hybrid DFT (HSE06) predicts that the (Zr_Al–Ge_Al) defect complex in wurtzite AlN (charge -1, spin 1/2, about Cs symmetry, nucleus: N with 3 Al at 1.88 to 1.90 Å and 1 Ge at 1.98 Å, 4.09 Å from the atom with the most spin, mean of 2 alike) has an a_iso(¹⁴N) of 10.1 MHz, a ¹⁴N anisotropic hyperfine constant b (A∥ = a + 2b) of 1.10 MHz, a quadrupolar coupling constant CQ for nitrogen-14 of 1.44 MHz, a η_EFG of 0.16, a net spin within the atom's Voronoi cell of 0.021 electrons and a local s-channel spin population (PAW-sphere projection) of 0.003 electrons.